Task: estimate the Stillinger-Weber (force field) result for triclinic ordered Zn$_{0.8}$Cd$_{0.2}$S$_{0.6}$Te$_{0.4}$ (P1).
Answer: bulk modulus 77 GPa

Task: estimate the GGA-PBEsol result for tetragonal LaHf$_2$Zn (P4/mmm).
Answer: bulk modulus 79 GPa

Q: What does r²SCAN give for orthorhombic HfSnO$_4$ (Cmmm)?
A: The bulk modulus is 221 GPa.

Q: What does PET-OMat-S (machine-learned potential) give for rhombohedral nickel carbodiimide (R$\bar{3}$m)?
A: The bulk modulus is 143 GPa.

Task: estimate the EAM (force field) result for orthorhombic PtAu$_2$Cu (Cmmm).
Answer: bulk modulus 183 GPa

Q: What does GGA-PBEsol give for Ga3In2As4Sb (Imm2)?
A: The bulk modulus is 59 GPa.

Task: estimate the GGA-PBEsol result for rhombohedral Ga$_4$BP$_4$Sb (R3m).
Answer: bulk modulus 82 GPa

Q: What does PET-MAD-S 1.6 (machine-learned potential) give for triclinic KGaF$_3$ (P$\bar{1}$)?
A: The bulk modulus is 24 GPa.